Simulation summary

Compound  Case  Method  Remark  Calculated band-gap energy (counting any defect levels) [eV]
monoclinic (P21/c) Hf0.75Zr0.25O2 with uncompensated vacancies on 3.12% of the O sites  stress-free, one quasi-random Hf24Zr8O62 cell  HSE06  not checked against measurements  1.8
planar-constrained hexagonal h-Al0.67Sc0.33N with 4.17% of the cations replaced by Gd  fully relaxed, single Al30Sc16Gd2N48 SQS  LDA  the same calculation in HSE06 missed its lab check; 4f levels left out  1.2